{"compound": "HCOOH* → CHOH* + O* on Ru(0001) already carrying 4.9 × 10¹⁴ C₂H₅/cm²", "system": "supercell area of 1.02 nm²", "method": "harmonic transition-state theory on rev-vdW-DF2", "remark": "this method missed its lab check on clean surfaces' barriers; the layer has a lower arrangement that the search missed; the barrier may be too high, as the path starts above the reactants' lowest state; the search may have missed a lower arrangement of the layer", "lg(k_fwd/s⁻¹) at 200 °C": 0.0, "lg(k_fwd/s⁻¹) at 300 °C": 2.1, "lg(k_fwd/s⁻¹) at 400 °C": 3.6, "log₁₀ of the reaction probability per gas-surface collision at 300 °C, without blocking by the layer": -8.8}
{"compound": "the reaction Ir(cod)(Cp)* → Ir(cyclo[CCHCHCHCH])(cod)* + H* on Ir(211) precovered with 1.6 (Cp) per nm²", "system": "1.82 nm² cell, cod: 1,5-cyclooctadiene", "method": "harmonic transition-state theory on rev-vdW-DF2", "remark": "this method missed its lab check on clean surfaces' barriers; an adsorbate's ring lies on the surface, and has nearly left its metal; the barrier may be far too high, as the path may not begin at the reactant's lowest pose; may be too fast, as any rise to the separated fragments isn't counted", "lg(k_fwd/s⁻¹) at 200 °C": 6.7, "lg(k_fwd/s⁻¹) at 300 °C": 7.8, "lg(k_fwd/s⁻¹) at 400 °C": 8.5}
{"compound": "decomposition of surface-bound CH₃CHCH to surface-bound CH₂CHCH and hydrogen adatom on Rh(100)", "method": "harmonic transition-state theory on optB88-vdW//rev-vdW-DF2", "remark": "the same calculation in rev-vdW-DF2 missed its lab check on barriers", "lg(k_fwd/s⁻¹) at 200 °C": 9.9, "lg(k_fwd/s⁻¹) at 300 °C": 10.4, "lg(k_fwd/s⁻¹) at 400 °C": 10.7, "lg(k_rev/s⁻¹) at 300 °C, site-normalised, unit coverages": 6.9}
{"compound": "the reaction Al(CH3)2Cl* → Al(CH3)Cl* + CH3* on Al/Ru-terminated RuAl(110)", "method": "harmonic transition-state theory on optB88-vdW//rev-vdW-DF2", "remark": "the same calculation in rev-vdW-DF2 missed its lab check on barriers; it probably has a faster way to split", "lg(k_fwd/s⁻¹) at 200 °C": 11.6, "lg(k_fwd/s⁻¹) at 300 °C": 11.8, "lg(k_fwd/s⁻¹) at 400 °C": 11.9, "lg(k_rev/s⁻¹) at 300 °C, site-normalised, unit coverages": 10.3, "log10 γ at 300 °C, γ = reaction probability per gas-surface collision": 0.0}